r2SCAN+D3(BJ) run on monoclinic BrCl2NbO (C2), S substituting for Br, 1 in 6 finished: total spin magnetic moment of the cell = 1 μB, largest local magnetic moment (spin contribution) = 0.649 μB
DFT-HSE06 run on monoclinic Ge4O9Sn (C2), neutral native Sn interstitial, 28-atom cell finished: calculated widest band gap in the vicinity of the Fermi level = 1.220 eV, calculated highest occupied to lowest unoccupied eigenvalue gap = 0.541 eV